| Compound | Symmetry | Functional | K/G | Speed of longitudinal sound waves [km s⁻¹] | vt [km s⁻¹] | Average sound velocity [km s⁻¹] | Debye temperature TD [K] | Theoretical minimum κL [W m-1 K-1] |
|---|---|---|---|---|---|---|---|---|
| ZnMgGe2O6 | C2/c | r²SCAN | 1.83 | 6.15 | 3.45 | 3.84 | 514 | 1.5 |